Simulation summary

Within r2SCAN+rVV10, a cluster of 2 Rh atoms on the 2×1-reconstructed Ge(100) surface with one H adsorbed on each dimer atom (lowest form found, including any reaction with the surface) (remark: an atom lies within the surface; the lowest form lies wholly beneath the top layer; it reacts with the surface, and a lower structure may well be missing) is found to have a shortest distance to a surface Ge atom of 2.40 Å, a net Bader charge on the cluster of -0.90 e and an adhesion energy against the free cluster frozen in this shape (positive if bound) of 8.30 eV.